First-principles data

[PBEsol] MnFe2Ni9 in Cmmm, -0.5% biaxial strain in the (001) plane: net magnetic moment μ = 1.19 μB/atom
[rigid-ion Morse (force field)] SnGeSi2O8 in Pmmm, orthorhombic: V/N = 9.5 A^3/atom
[r2SCAN] Li2LuInO4 in I-4m2, tetragonal: compression modulus = 102 GPa
[LDA] Ni3Ag3Sn2 in Pmm2, orthorhombic: cell length a = 4.382 angstrom, unit cell dimension b = 5.620 angstrom, c = 4.803 angstrom, D_calc = 10.35 g/cc, mean nearest-neighbour (NN) spacing = 2.681 angstrom
[PET-OMAD-S (machine-learned potential)] 4H-copper (remark: without LO-TO splitting): maximum zone-center phonon frequency (no LO-TO splitting) = 256 cm^-1
[PBE] AgPd2FeO4 in C2/m, monoclinic, -3% biaxial strain in (001), no Poisson relaxation: net magnetic moment μ = 0.22 μB/atom
[LAK] AuBiO2 in P3m1, trigonal: hole effective mass mh* harmonically averaged over directions = 1.256 m_e
[PBE] vanadium diselenide (VSe2), free-standing 2D crystal: mean nearest-neighbour (NN) spacing = 2.506 angstrom, geometric thickness (center to center of the outermost atoms) = 3.201 angstrom, cell length a = 3.340 angstrom, average V-site bond length (6 nearest neighbors) = 2.506 angstrom
[PBE] TaW2N3 in R32, rhombohedral: V/N = 10.6 A^3/atom
[PET-OMat-S (machine-learned potential)] FeCoB in Ima2, orthorhombic: E_form = -0.29 eV atom⁻¹
[LAK] CrVO4-type PVO4, ferromagnetic (001) planes stacked antiferromagnetically (remark: doubtful: it includes the strain energy of another functional's geometry): energy relative to the solution obtained from ferromagnetic initial spins = 8.20 meV per V atom
[MACE-MPA-0 (machine-learned potential)] Mg2HgIn2Bi in Pm, monoclinic: Voigt–Reuss–Hill shear modulus = 5.67 GPa, VRH Young's modulus = 16.12 GPa, VRH Poisson's ratio = 0.422, polycrystalline longitudinal sound velocity = 2.380 km s⁻¹, transverse acoustic velocity vT in polycrystalline form = 0.875 km s⁻¹, Debye temperature from elastic constants = 100.2 K
[PET-OMat-S (machine-learned potential)] HfPtSi2 in Pmma, orthorhombic: E_form = -0.62 eV atom⁻¹
[vdW-DF-cx] MgTiO3 in R3m (remark: doubtful: it includes the strain energy of another functional's geometry): E_form = -2.88 eV atom⁻¹ [lab value: MgTiO3 (geikielite, R-3): formation enthalpy -1572.6 kJ/mol (298.15 K)]
[r2SCAN] La2Pd2ZnSn in Pc: E_form = -0.78 eV atom⁻¹
[PBE] K3S2O in P3, trigonal, (0001) in-plane biaxial strain of +1.6%: strain energy Es = 1.443 meV atom⁻¹, average in-plane stress (tensile positive) = 0.599 GPa
[LDA] WGeO4 in P4/mmm, tetragonal (remark: without LO-TO splitting): maximum zone-center phonon frequency (no LO-TO splitting) = 650 cm^-1
[PET-OMat-S (machine-learned potential)] yttrium monochloride (YCl), free-standing 2D crystal, +2.4% in-plane biaxial strain: strain energy Es = 8.091 meV atom⁻¹, mean normal membrane stress (tension positive) = 1.675 N/m
[HSE06@PBE] Na2CaOF2 in P4/mmm, tetragonal, +1% strain applied along the [001] axis: calculated smallest direct gap = 3.788 eV
[r2SCAN+D3(BJ)] HfSSe in P3m1, trigonal: calculated smallest direct gap = 1.362 eV
[PET-MAD-S 1.6 (machine-learned potential)] GeSi3 in P2/m: lowest zone-center optical phonon frequency (negative if imaginary) = 87.59 cm^-1
[HSE06@PBE] W2MoS5Se, free-standing 2D crystal, uniaxial ε = +0.5% along the shortest lattice translation: calculated smallest direct gap = 2.262 eV
[PBE] TiTaRu4 in F-43m, on the lattice of TiTaNi4: density of states within about 0.2 eV of the Fermi energy = 0.996 states/eV per atom
[r2SCAN] PbSnSe2Te, free-standing 2D crystal (remark: doubtful: it includes the strain energy of another functional's geometry): E_form = -0.31 eV atom⁻¹
[PBEsol] CoAg in P-6m2, hexagonal, uniaxial strain ∥ [11-20]: -3.6%, transverse dimensions constant: net magnetic moment μ = 0.83 μB/atom
[PBE] AuAgAl4 in Cccm, orthorhombic, at the lattice parameters of AuCuAl4: density of states within about 0.4 eV of the Fermi energy = 0.322 states/eV per atom
[WC] sudburyite (palladium antimonide), pressure: 1 GPa: density of states within about 0.2 eV of the Fermi energy = 0.457 states/eV per atom, mean Fermi velocity ⟨vF⟩ = 7.607 10⁵ m/s
[PBE+D2] InGaAlSb3 in P3m1, trigonal: V/N = 30.2 A^3/atom
[PBEsol] Pb2SnTiO6 in P4mm, tetragonal: lowest zone-center optical phonon frequency (negative if imaginary) = -90.92 cm^-1, direction-averaged optical dielectric constant = 6.767, directionally averaged long-wavelength refractive index = 2.601, optical birefringence (extraordinary minus ordinary) = -0.074
[PBE] In2GaAlO6 in P-6m2, at 3 GPa: lowest zone-center optical phonon frequency (negative if imaginary) = 87.10 cm^-1
[PET-OMat-S+D3(BJ) (machine-learned potential)] Ga2PAs in P3m1: compression modulus = 73 GPa
[PBE] rhombohedral Sb in R-3m, -1% biaxial strain in the (0001) plane: perpendicular strain ε⊥ along the (0001) normal = 1.229 %